Simulation summary

| Formula | Symmetry | Case | Method | Remark | Result |
|---|---|---|---|---|---|
| clean, dimerized Si0.5Ge0.5(100) with p(2x2) dimer buckling | - | Hf atom (bonded to 4 N, and to 2 Ge of the surface) of intact adsorbed Hf(NMe2)4, coverage 0.82 per nm² | r2SCAN ΔSCF on r2SCAN+rVV10 geometries | not checked against measurements; one random arrangement of the alloy; a bond of the surface opens; less sure for a transition metal in a compound | initial-state contribution to the Hf 4f7/2 core-level shift relative to Hf bonded to 4 N in gaseous Hf(NMe2)4 2.73 eV |
| bulk GaSb (F-43m) in which 3.12% of the antimony sites are occupied by nitrogen (impurity density 5.5×10²⁰ cm⁻³) | - | periodic array of neutral dopants, at the undoped r2SCAN+rVV10 lattice, no spin-orbit coupling | LAK on r2SCAN geometries | not checked against measurements; the doped cell is a semimetal; the conduction band edge is ill-defined | ΔE of the lowest split CBM level (doped minus undoped) -0.901 eV; spectral weight of the lowest level of the split conduction band edge 36 %; shift of the second-lowest split CBM level upon doping 0.122 eV; fraction of conduction-band-edge spectral weight in the second lowest of the split levels 47 %; energy change from undoped to doped crystal for the third-lowest sublevel of the conduction band minimum 1.282 eV; third-lowest split CB-edge level spectral weight 7 % |
| free-standing (001) slab of polar orthorhombic (Pca21) HfO2 with 6 cation layers | - | polar axis c, with 2 H2O taken up on each face per 26 Å² cell, faces named by its polarization as cut | r2SCAN+rVV10 | not checked against measurements; the film left that phase as it relaxed, and what it became depends on the search | excess stress per surface in the direction of the 5.01 Å cell edge (positive values tensile) -7.31 N/m; excess in-plane normal force per unit width per face perpendicular to the 5.01 Å cell edge (positive in tension) -7.99 N/m; magnitude of the shear component of the excess stress per face along the 5.01 Å axis 0.10 N/m |
| a 5-atom W cluster on bare IrO2(110) | - | lowest flat-lying form | r2SCAN+rVV10 | the thin slab distorts | minimum W–W distance within the cluster 2.40 angstrom; shortest distance to a surface O atom 1.93 angstrom; net Bader charge of the cluster 4.42 e; cluster-projected net spin moment, Hirshfeld scheme 1.4 μB; cluster–support adhesion energy, E_adh (gas-phase cluster fixed in the adsorbed geometry as reference, positive for binding) 21.41 eV |
| the aqueous equilibrium [Pt(HSO4)(H2O)3]⁺ ⇌ [Pt(SO4)(H2O)3] + H⁺ | - | ligand, in any protonation state: sulfate | r2SCAN-D4/SMD//B3LYP-D4 with 12 explicit outer waters | the same calculation in ωB97M-V/SMD missed its lab check; the method's mean absolute error on like measurements is 2.6 log units | dissociation constant (pKa, 25 °C) -5.1 |
| alpha-quartz germanium(IV) oxide | P3121, no. 152 | Hf incorporated on the Ge sublattice next to Si incorporated on the Ge sublattice, charge +1, spin 1/2, about C1 symmetry, nucleus: Si with 4 O at 1.59 to 1.69 Å, part of the defect, 1.69 Å from the atom with the most spin | hybrid DFT (HSE06) | HSE06, which gave the structure, may spread the hole too far; the isotropic part lacks core polarization | ²⁹Si isotropic hyperfine coupling constant 29.9 MHz; b(²⁹Si) (A∥ = a + 2b) 0.85 MHz |
| elementary step SiH(CH3)3* → SiH(CH3)2* + CH3* on Ir(111) at an F precoverage of 11.6 nm⁻² | - | 1.03 nm² cell | harmonic transition-state theory on rev-vdW-DF2 | this method missed its lab check on clean surfaces' barriers; any barrier to entering the layer is left out; only an estimate, as no saddle converged; may be too fast, as any rise to the separated fragments isn't counted | log10(sr) at 300 °C, with sr the reactive sticking coefficient without blocking by the layer 0.0 |
| amorphous In-Zn oxide (In:Zn = 1:3) | - | Zn atom (neighbours O at 1.97, 2.02, 2.03 and 2.03 Å; nearest metal Zn at 2.69 Å; 2.05 Å from the defect) at an O vacancy holding one H (charge 0; as H on metal; the missing O was bonded to 4 Zn; nearest metals Zn at 1.9 Å, Zn at 2.1 Å, Zn at 2.1 Å, Zn at 2.7 Å and Zn at 3.3 Å) | LAK on r2SCAN geometries | a learned potential made the glass; the structure isn't a minimum in HSE06; it may ionize in a larger cell; this form is never the stable one in HSE06 | l = 0 component of the spin population in the atom's PAW augmentation sphere 0.004 electrons; p spin population ρp inside the atom's PAW sphere 0.002 electrons; d contribution to the atomic spin moment inside the PAW sphere 0.001 electrons |
| near-interface W_Hf in an a-HfO2/a-SiO2 stack | - | 0.3 Å into the amorphous HfO2 from interface 2, at a site bonded to 7 O | TASK | one site in one model; includes a wider rearrangement of the stack; not converged with the cell's size; the same calculation in HSE06 missed its lab check | defect effective U parameter centered on charge state -1 -1.04 eV; defect effective U parameter centered on charge state -2 0.85 eV; defect effective U parameter centered on charge state -3 1.00 eV |
| Ga dangling bond (backed by two As and one O) with Mg in place of the Ga near the interface of Al2O3 on cation-terminated In0.5Ga0.5As(001) | - | 0.3 Å into the In0.5Ga0.5As from interface 2, the lower cation-terminated (001) face of In0.5Ga0.5As against Al2O3 | DFT (r2SCAN) | one site in one model; shallow levels aren't counted; the defect moves or rebonds away from this site | stable charge state q for EF anywhere in the In0.5Ga0.5As band gap 0.00 e |
| interstitial carbon close to the interface of Al2O3 with the (0001) face of 4H-SiC | - | 0.5 Å into the amorphous Al2O3 from interface 2, the C face, (000-1), of 4H-SiC against Al2O3, bonded to 1 C + 3 Si at charge +2, bonded to 2 Al + 1 C + 1 Si at charge -4 | TASK | one site in one model; includes a wider rearrangement of the stack; involves a charge that breaks a bond of the interface's own; not converged with the cell's size; the same calculation in HSE06 missed its lab check | defect effective U parameter centered on charge state -1 -1.35 eV; defect effective U parameter centered on charge state -2 2.27 eV |
| Zr_W in a-Ni55W45 | - | mean over sites | PBEsol on r2SCAN geometries | not checked against measurements; a learned potential made the glass; only 1 site gave a value | E_sub with μ_Zr and μ_W set to the bulk elements -0.69 eV |
| bare CoSi2(111), ending in a Si-Co-Si trilayer | - | ordered monolayer of the phosphonic acid C18H39O3P (R-PO(OH)2 → RPO3H* + ½ H2, R = octadecyl), 4.1 molecules per nm², 2 per cell | BEEF-vdW on rev-vdW-DF2 geometries | not checked against measurements; a proton has passed between the heads, so the equation gives their average form; includes a rearrangement of the surface | energy of reaction per attached molecule starting from the unfunctionalised substrate and the gas (negative if downhill) -2.88 eV |
| the reaction SiH(CH3)3* → SiH(CH3)2* + CH3* on Ru(0001) precovered with 5.9 CH3 per nm² | - | 1.02 nm² cell | harmonic transition-state theory on r2SCAN+rVV10//rev-vdW-DF2 | the same calculation in rev-vdW-DF2 missed its lab check on clean surfaces' barriers; any barrier to entering the layer is left out; only an estimate, as no saddle converged; may be too fast, as any rise to the separated fragments isn't counted | log10(sr) at 300 °C, with sr the reactive sticking coefficient without blocking by the layer -5.0 |
| Cu(hfac)(cod) adsorbed on Al/Cu-terminated θ-CuAl2(101) | - | cod: 1,5-cyclooctadiene, hfac: hexafluoroacetylacetonate | rev-vdW-DF2 | - | ΔE_ZPE upon adsorption -0.05 eV; Bader charge on the adsorbate (net) -1.88 e; adsorbate-induced work function change, one adsorbate per 1.88 nm² -0.44 eV; highest harmonic vibrational frequency of the adsorbate 3087 cm-1 |
| w-AlN(0001) capacitor (Pt(111) electrodes, shorted, V = 0) | - | 8 cation planes thick, fcc Pt strained to fit the film, single domain, with 1/3 O added for each outermost cation at its top interface, polarized toward the top interface, planes counted from the interface that the polarization points away from | r2SCAN+rVV10 | not checked against measurements; an electrode reconstructed; an interface reacted | electronic density of states D(EF) in cation layer 1 0.0070 per eV per cation; electronic density of states D(EF) in cation layer 2 0.0012 per eV per cation; electronic density of states D(EF) in cation layer 3 0.00013 per eV per cation; electronic density of states D(EF) in cation layer 4 1.4e-05 per eV per cation; electronic density of states D(EF) in cation layer 5 1.3e-05 per eV per cation; electronic density of states D(EF) in cation layer 6 8.6e-05 per eV per cation |
| the aqueous oxidation of the Si-Ge bond of SiH2(OH)-GeH3 (a cluster model of SiGe) by peracetic acid with HF | - | 3 further explicit waters, etchant at 1 mol/L, its parts already together, multistep oxidation | LC-ωPBE-D3(BJ)/SMD//B3LYP-D4 | this method missed its lab check | Gibbs free energy of the product complex relative to the separated reactants at 25 °C -445.5 kJ mol⁻¹ |
| regular C-C bond with added H and OH near the interface of SiO2 on the polar faces of 4H-SiC (model 4) | - | 1.1 Å into the 4H-SiC from interface 1, the Si face, (0001), of 4H-SiC against SiO2 | DFT (r2SCAN) | one site in one model; a lower structure may be missing; the passivant doesn't stay bonded at the defect; the defect moves or rebonds away from this site; its depth differs with its charge; the same calculation in HSE06 missed its lab check | position of the 0/-1 charge transition level relative to the valence-band maximum of 4H-SiC 1.51 eV; position of the -1/-2 charge transition level relative to the valence-band maximum of 4H-SiC 2.31 eV |
| α-cristobalite SiO2(101) surface with 4.9 single silanol groups/nm² | - | reaction Mg-O-H* + SiH3(NiPr2) → Mg-O-SiH3* + HNiPr2 (next cycle's ligand exchange; following O-H* + MgCp2 → O-Mg(C5H5)* + CpH and then O-Mg(C5H5)* + H2O → O-Mg(OH)* + CpH; the grafted Mg is bonded to two O and one OH of the surface), 1.63 nm² cell | rev-vdW-DF2//r2SCAN+rVV10 | not checked against measurements; the reference surface relaxed to a lower form; the starting fragment isn't quite the equation's; the surface rearranged as it relaxed | E(separated products) − E(separated reactants) -0.58 eV |
| wurtzite beryllium monoxide | - | Pb incorporated on the Be sublattice | r2SCAN with HSE06 band edges | - | E_ZPL (electron capture, initial charge +1) 5.79 eV; structural relaxation energy after a defect of charge +1 captures an electron 1.15 eV; mean phonon energy Eph for capture of an electron by the +1 charge state 101 meV; lower bound to the Huang-Rhys S factor for electron capture at a centre in charge state +1 11.4; classical energy barrier to non-radiative electron capture by the defect in charge state +1 4.71 eV; emission bandwidth at 300 K for electron capture by a center of charge +1 0.82 eV |
| AlH3···SiH3F product complex formed by gas-phase ligand exchange between AlH2F and SiH4 | - | singlet | ωB97X-D3(BJ) | - | relative entropy at 298 K and 1 bar (vs. separated reactants) -122.7 J/(mol K); Hirshfeld charge of the first reactant fragment -0.12 e |
| the reaction Ni(dmap)2* → Ni(dmap)* + dmap* on Al/Ni-terminated NiAl(110) precovered with 12.2 Al per nm² | - | 1.64 nm² cell, dmap: 1-dimethylamino-2-propoxide | r2SCAN+rVV10//rev-vdW-DF2 | the same calculation in rev-vdW-DF2 missed its lab check on clean surfaces' barriers; the clean surface was searched harder than the layer; the saddle is mainly another motion than the bond's breaking; DFT didn't follow the whole path; the clean surface's value is doubtful; further bonds break past the saddle; it binds differently on the clean surface | ETS(covered) − ETS(clean), both relative to the gas phase -1.26 eV |
| zinc-blende GaP | F-43m | interstitial Ga, net spin 1 μB at charge 0 and 0 μB at charge -1 | DFT (r2SCAN) | one charge is never the lowest (negative U); this method missed its lab check | (0/-) thermodynamic transition level above the valence band edge 1.34 eV; (0/-) thermodynamic transition level below the conduction band edge 0.50 eV |
| amorphous oxide of Ga and Zn in the atomic ratio 2:1 | - | O atom (bonded to 1 Ga and 2 Zn; to 1 Ga and 3 Zn without the defect; 2.82 Å from the defect) at an O vacancy (charge 0; the missing O was bonded to 2 Ga and 1 Zn; nearest metals Zn at 1.5 Å, Ga at 1.6 Å, Ga at 1.8 Å, Ga at 3.1 Å and Ga at 3.3 Å) | LAK on r2SCAN geometries | such values missed their lab check; a learned potential made the glass | ¹⁷O C_Q 4.00 MHz |